We ran transition-state theory on optB88-vdW//r2SCAN+rVV10 (no better than guessing on published processes) on the initial uptake of tricarbonyl(trimethylenemethane)ruthenium after the inhibitor bis(dimethylamino)dimethylsilane (100 Pa; a full layer wherever it stays) on bare Ru(0001) versus amorphous Ta2O5 with 4.7 OH per nm² (precursor at 10 Pa) (remark: r2SCAN+rVV10 missed its lab check on sticking probabilities; first steps on ideal surfaces, not a film's selectivity; one patch of a glass that a learned potential made; the slab has a lower form; this approach missed its lab check on selectivity; uptake on Ru(0001) may be too high) and found that its log10 of the Ru(0001)/Ta$_{2}$O$_{5}$ uptake rate ratio at 150 °C is 6.9 and its log10 of the Ru(0001)/Ta$_{2}$O$_{5}$ uptake rate ratio at 250 °C is 5.5.